Calculations on Ge replacing C (Ge_{C}) (site 1 of 8) in monoclinic C4NbSi3 [No. 6] (1 of 16 replaced) with PET-OMat-S (machine-learned potential) yield a substitution energy E_sub of 3.17 eV.

Calculations on Ta replacing In (Ta_{In}) in rock-salt AsIn [No. 225] (1 of 16 replaced) with r²SCAN yield an average DOS within approximately ±0.4 eV of the Fermi level of 0.432 states/eV per atom.

Calculations on Bi replacing In (Bi_{In}) in tetragonal AlIn2Te4 [No. 121] (1 of 8 replaced) with AM05 (remark: doubtful: it includes the strain energy of another functional's geometry) yield a substitution energy E_sub of 0.64 eV.

Calculations on tetragonal NbRu3TaTi [No. 99] with r²SCAN yield an average DOS within approximately ±0.4 eV of the Fermi level of 0.681 states/eV per atom.

With HSE06, we obtain for a neutral vacant Ga site (Va_{Ga}) in hexagonal GaIrZn [No. 189] (supercell size: 27 atoms) an average DOS within approximately ±0.4 eV of the Fermi level of 0.290 states/eV per atom.

With GGA-PBEsol, we obtain for P replacing N (P_{N}) (site 2 of 5) in tetragonal N8Ti3Zr5 [No. 123] (12.5% P-doped) an average DOS within approximately ±0.4 eV of the Fermi level of 0.422 states/eV per atom.

Calculations on a (010) slab of orthorhombic BiCaRh [No. 62] (film thickness 4.7 Å) with r²SCAN yield a surface energy σ of 0.64 J/m².

Calculations on neutral antisite Pt on the Ti sublattice (Pt_{Ti}) (15-fold site) in hexagonal Pt3Ti5 [No. 193] (32-atom supercell, Ti-rich conditions) with LDA (remark: doubtful: it includes the strain energy of another functional's geometry) yield an E_form of 2.10 eV.

Calculations on In5Sb2PS3 [Pmm2] with PET-OMat-S (machine-learned potential) yield a polycrystalline transverse sound velocity of 1.730 km s⁻¹ and an elastic-constant Debye temperature TD of 179.9 K.

Calculations on a (001) slab of tetragonal GeO4Si [No. 113] (film thickness 16.7 Å) with r2SCAN+D3(BJ) yield a theoretical electronic band gap of 1.65 eV.

With r²SCAN, we obtain for a (100) slab of tetragonal In3Ti [No. 139] (film thickness 4.2 Å) an E_vac − EF of 4.02 eV.

With PET-OMAD-S (machine-learned potential), we obtain for Zr6TiBi2 [P-62m] a formation energy per atom of -0.30 eV per atom.

Calculations on ScZrAl [I4mm] with HSE06 yield an average DOS within approximately ±0.2 eV of the Fermi level of 0.559 states/eV per atom and a ⟨vF⟩ of 4.476 10⁵ m/s.

With vdW-DF-cx, we obtain for tetragonal CoIrLaP2 [No. 119] an average DOS within approximately ±0.4 eV of the Fermi level of 0.682 states/eV per atom.

Calculations on hexagonal GaNiTa [No. 187] with optPBE-vdW yield a theoretical electronic band gap of 0.00 eV.

With r2SCAN+SOC, we obtain for the (010) surface of Sr2CaIr [Pnma] (14.5 Å film) an average DOS within approximately ±0.2 eV of the Fermi level of 0.436 states/eV per atom.